Sn3CSi8 (space group C222)
functional: PET-OMat-S (machine-learned potential)
shear modulus (VRH average): 42.42 GPa
isotropic Young's modulus in the Voigt–Reuss–Hill (VRH) scheme: 107.6 GPa
maximum zone-centre phonon frequency ω_max of the modelled cell: 606.7 cm⁻¹
energy of mixing ΔE_mix (reference states: SnSi2 and CSi2, both in space group I41/amd): 73.30 meV/atom

Sr2MgB2O6 (space group C2/m), (1 0 0) facet, film 3.9 angstroms in thickness
functional: DFT (PBEsol)
γ_surf: 1.08 J/m^2

L10-ordered MnGa
functional: DFT (PBEsol)
magnetic moment per atom: 1.26 Bohr magnetons per atom

KLaHf2O6 (space group I-42m), (1 0 0) facet, film 8.5 angstroms in thickness
functional: SevenNet-0 (machine-learned potential)
γ_surf: 1.04 J/m^2

Ge5Si7 (space group P3m1)
functional: DFT (PBE)
computed widest gap in the density of states around EF: 0.405 eV
computed E_LUMO − E_HOMO: 0.405 eV

Heusler LiIrGa2, (1 1 0) facet, film 4.3 angstroms in thickness
functional: DFT (r2SCAN)
workfunction: 3.77 eV

ordered Ge0.5Si0.5O2 (space group C2)
functional: DFT (PBEsol)
a-axis lattice constant: 12.46 Å
lattice parameter b: 4.990 Å
cell length c: 8.846 Å
crystal density: 2.759 g/cm³
mean NN distance: 1.667 Å
conventional unit-cell parameter β: 133.9 deg

tetragonal hafnia, point defect N_{O}, -2% equibiaxial strain parallel to (001), N doping level 25%
functional: DFT (PBEsol)
remark: doubtful: the moment doesn't fit the electron count, so bands are partly filled on this k-mesh
net magnetic moment of the simulation cell (spin only): 0.649 μB
highest spin moment of any atom: 0.291 μB

Si3C5 (space group P-43m)
functional: DFT (PBE)
a-axis lattice constant: 4.207 Å

GeSi2N4 (space group P21/m), (1 0 0) facet, film 13.5 angstroms in thickness
functional: PBEsol+D3(BJ)
remark: doubtful: it includes the strain energy of another functional's geometry
γ_surf: 2.48 J/m^2

InBP2 (space group R3m), (11-20) facet, film 7.3 angstroms in thickness
functional: DFT (PBEsol)
electron affinity: 4.48 eV

Zr2AlC MAX phase (space group P63/mmc), point defect N_{C}, on 1 of 8 sublattice sites
functional: DFT (PBE)
density of states N(E) averaged over approximately EF ± 0.4 eV: 0.376 states/eV per atom

MnVO4 (space group Pmn21)
functional: WC
computed electronic band gap: 0.00 eV

α-vanadium(V) oxide, (0 1 0) facet, film 17.5 angstroms in thickness
functional: DFT (LDA)
ionisation energy: 6.58 eV

Ge2Si5 (space group R3m), neutral Si vacancy (site 4 of 10), 42-atom cell
functional: DFT (PBEsol)
mean outward displacement of first-shell atoms from the defect site: -0.454 Å
maximum change in position of a host atom: 0.990 Å

Co7AuIn4 (space group P2/m)
functional: DFT (r2SCAN)
a-axis lattice constant: 5.345 Å
lattice parameter b: 4.292 Å
cell length c: 7.518 Å